We ran r2SCAN ΔSCF on r2SCAN+rVV10 geometries on a surface Ti atom (bonded to 8 Si, and to S of the adsorbate; 0.1 Å below the adsorbate-free surface's top heavy atom) beside reacted SOCl2 (split into S (on Si and Ti), O (on Si and Ti) and 2 × Cl (on Ti)) on pristine (001) facet of C54-type TiSi$_2$ (surface concentration Γ = 0.64 nm⁻²) (remark: its lab check passed, but had no case like this; the thin slab distorts; the surface is metastable, as it has a lower form; other products may be lower) and found that its Ti 2p3/2 BE shift from the substrate signal is 0.46 eV, its initial-state part of BE(Ti 2p3/2) − BE(substrate Ti 2p3/2) is 0.76 eV and its final-state component of the Ti 2p3/2 CLS (referenced to the substrate line) is -0.30 eV.
When a surface Ti atom (bonded to 5 N, and to Al of the adsorbate; 0.2 Å below the adsorbate-free surface's top heavy atom) beside the adsorbed product of the step AlMe2(OiPr) → AlMe(OiPr)* + Me* on bare TiN(100) (coverage 0.86 per nm²) is calculated with RPBE ΔSCF on r2SCAN+rVV10 geometries (remark: its lab check passed, but had no case like this; the program warned about the relaxation's electronic state; the product may have lower forms), the Ti 2p3/2 BE shift from the substrate signal is -0.35 eV.
We ran HSE06 ΔSCF on r2SCAN+rVV10 geometries on a Ti atom (bonded to 4 Cl, and to 2 O of the surface) of intact adsorbed TiCl4 on pristine anatase TiO$_2$(101) (surface concentration Γ = 0.86 nm⁻²) (remark: its lab check passed, but had no case like this; less sure for a transition metal in a compound) and found that its Ti 2p3/2 BE shift from the substrate signal is -0.15 eV.